compound  system  theory  remark  result
R3m phase of InGaZnO₄ with aluminum impurities occupying 4% of the zinc lattice sites (4.9×10²⁰ per cm³)  crystalline, separate Ga and Zn layers, periodic dopants (q = 0), undoped r2SCAN cell, w/o SOC  DFT-r2SCAN  the same calculation in HSE06 missed its lab check  calculated change in the band gap (undoped host with as many electrons in jellium) -0.001 eV; rise of the absorption edge (undoped host with as many electrons in jellium) 0.795 eV; optical effective mass (undoped host with as many electrons in jellium) 0.354 m_e; unscreened plasma energy (undoped host with as many electrons in jellium) 1.38 eV
Au_3 adsorbed on F-covered α-cristobalite SiO₂(101) (4.9 F/nm²)  lowest-energy 3D or upright configuration  r2SCAN+rVV10  -  shortest Au-Au distance within the cluster 2.50 Å; shortest distance to a surface O atom 2.49 Å; net Bader charge on the cluster 0.02 e; net Hirshfeld spin moment on the cluster 0.9 μB; adhesion energy against the free cluster frozen in this shape (positive if bound) 0.84 eV
3C-silicon carbide  substitutional boron impurity at the carbon site (BC), 3C polytype, charge 0, spin 1/2, about C1 symmetry, nucleus: B with 4 Si at 1.92 to 2.02 Å, part of the defect and with the most spin  DD-PBE0 on HSE06 geometries  -  isotropic ¹¹B hyperfine coupling a 8.71 MHz; axial ¹¹B hyperfine coupling b (A∥ = a + 2b) 21.7 MHz; quadrupole coupling eQVzz/h of ¹¹B 2.12 MHz; net spin on the atom (in its Voronoi cell) 0.308 electrons
AlN(10-10) with adsorbed NH₂ (one per top Al) and H (one per top N)  reaction N-AlEt2* + NH3 + NH3 → N-AlEt(NH2)* + C2H6 + NH3 (co-reactant's ligand exchange; following N-H* + AlEt3 → N-AlEt2* + C2H6; the grafted Al is bonded to one N and one NH2 of the surface), 0.93 nm² slab cell  RPBE//r2SCAN+rVV10  r2SCAN+rVV10 missed its lab check on barriers; a higher saddle may lie on the way; a lower path may exist  activation barrier (from the adsorbed state) 1.30 eV; transition-state energy (relative to the separated reactants) 1.27 eV; reverse barrier (from the adsorbed products) 2.37 eV